First-principles data

At the DFT-r2SCAN level, CuAlO2 (I-42d, No. 122) shows a formation energy per atom of -2.07 eV per atom.
At the r2SCAN+rVV10 level, Ba4InSb3O12 (I4_1/amd, No. 141) shows a formation energy per atom of -2.39 eV per atom.
According to r2SCAN+U, AlTiTaO6 (P4_2nm, No. 102) has a formation energy per atom of -3.28 eV per atom.
According to DFT-r2SCAN, Sc2O (Fd-3m, No. 227) has a formation energy per atom of -2.05 eV per atom.